{"compound": "amorphous HfO2 slab terminated by 6.7 F per nm²", "system": "reaction aniline → NHPh* + H* (by N-H scission), 1.19 nm² cell, gas at 10 Pa", "method": "transition-state theory on HSE06-D3(BJ)//r2SCAN+rVV10", "remark": "r2SCAN+rVV10 missed its lab check on sticking probabilities; one patch of a glass that a learned potential made; the slab has a lower form; with estimated vibrations", "log10(k_−1/s⁻¹) for the reverse step at 250 °C": 12.1}
{"compound": "bare W(110)", "system": "reaction MoCl5 → MoCl4* + Cl* at a full inhibitor layer of 1,2-ethanedithiol (bound by ethanedithiol → C2H4* + 2 S* + H2; 2.0 per nm²), 1.48 nm² cell, gas at 10 Pa", "method": "transition-state theory on rev-vdW-DF2//r2SCAN+rVV10", "remark": "not checked against measurements; from a constrained structure, not a true saddle; the inhibitors move aside, over an unknown barrier; with estimated vibrations", "log10(k_−1/s⁻¹) for the reverse step at 400 °C": 6.5, "log10 of the reactive sticking coefficient at 400 °C": -0.3}
{"compound": "OH-terminated amorphous Ta2O5 (4.7 OH nm⁻²)", "system": "reaction O-H* + Si(nPr)(OMe)3 → O-Si(nPr)(OMe)2* + MeOH (Si(nPr)(OMe)3 = trimethoxy(propyl)silane), 1.27 nm² cell, gas at 10 Pa", "method": "transition-state theory on optB88-vdW//r2SCAN+rVV10", "remark": "r2SCAN+rVV10 missed its lab check on sticking probabilities; one patch of a glass that a learned potential made; other bonds change too; the saddle may be that of another motion; the slab has a lower form", "log10(k_−1/s⁻¹) for the reverse step at 250 °C": -2.9}
{"compound": "non-crystalline Si3N4 with 4.3 surface NH2 and 4.3 surface NH per square nanometer", "system": "reaction aniline → NHPh* + H* (by N-H scission, opening one of the surface's Si-N bonds), 1.16 nm² cell, gas at 10 Pa", "method": "transition-state theory on ωB97M-V//r2SCAN+rVV10", "remark": "r2SCAN+rVV10 missed its lab check on sticking probabilities; its edge-sharing tetrahedra may be unusually reactive; one patch of a glass that a learned potential made; the slab has a lower form", "log10(k_−1/s⁻¹) for the reverse step at 250 °C": -1.1}